DFT results

At the RPBE level, interstitial Br (Br_i) diffusion in Ni (space group Fm-3m, cubic) (ferromagnetic, highest transition state on the 3D diffusion path, Br with 4 Ni neighbors) shows a q_Bader(Br) of -0.23 e, a Bader atomic volume of bromine of 14.4 Å³, a Br magnetic moment of 0.06 μ_B and a defect-induced change in the total magnetic moment of -2.3 μ_B.